Simulation summary

hexagonal Ti2MgB6 (P6/mmm, no. 191)
functional: vdW-DF-cx
density of states within about 0.2 eV of the Fermi energy: 0.206 states/eV per atom

LaWO4 (I41/a)
functional: PET-MAD-S 1.6 (machine-learned potential)
minimum optical phonon frequency ω_min at the Γ point (imaginary modes negative): 72.59 cm⁻¹